Compound  Space group  Case  experimental value  Functional  Calculated energy gap [eV]
trigonal ordered Ti₀.₅Zr₀.₅S₂  P3m1, trigonal  [112̄0] axis strained uniaxially by -0.75%  -  GW (G0W0 from PBE)  0.93
BaPbTi2O6  Amm2  -  -  PBEsol+U  2.52
Ga3P2As  P3m1  at 4 GPa  -  GW (G0W0 from PBE)  1.78
C54-titanium disilicide  -  -  band gap = 0 eV (face-centred orthorhombic, a metal, no gap)  WC  0.00
K2PtCl6-type rubidium hexachlorotitanate  -  -  -  PBE  2.11
cubic LaAg₂In  Fm3̄m, cubic  +2.25% (110) biaxial strain, out-of-plane dimension fixed  -  PBE  0.00
monoclinic ZnN₂H₄Se  P2₁, monoclinic  lattice parameters set to ZnN₂H₄Te values  -  PBEsol  2.13
marcasite-type RuP2  Pnnm  -  optical gap = 0.8 eV (298 K)  HSE06@PBE  1.12
orthorhombic iodine trifluoride (IF₃)  Cmc2₁, orthorhombic  -  -  HSE06@PBE  3.22
tetragonal ordered Hf₀.₂₅Zr₀.₇₅O₂  P4̄m2, tetragonal  -  -  PBEsol  4.08
cubic VAg₃  Pm3̄m, cubic  [111] axis strained uniaxially by +1%  -  LAK  0.00
SnSi3O8  P2/m  -  -  PBEsol  2.66